[HSE06 ΔSCF on r²SCAN geometries] monoclinic HfO2 (space group P21/c), Y on Hf's site next to a vacancy of O, charge +1, on the O site with 3 Hf at 2.04 to 2.14 Å, atom: Y with 6 O at 2.15 to 2.30 Å, part of the defect (remark: such values missed their lab check, which had only other elements): Y 3d core-level binding energy shift relative to substitutional Y on the Hf site in charge state -1 = 0.96 eV
[r²SCAN ΔSCF] monoclinic ZrO2, yttrium-fluorine pair (Y(Zr)–F(O)), charge 0, on the O site with 3 Zr at 2.05 to 2.16 Å, atom: Y with 6 O at 2.16 to 2.34 Å and 1 F at 2.24 Å, part of the defect (remark: such values missed their lab check, which had only other elements): Y 3d core-level binding energy shift relative to substitutional Y on the Zr site in charge state -1 = 0.49 eV, Y 3d BE shift due to initial-state effects, relative to the Y-on-Zr defect at q = -1 = 0.44 eV, final-state screening term in ΔE_B(Y 3d) relative to Y_Zr(q = -1) = 0.05 eV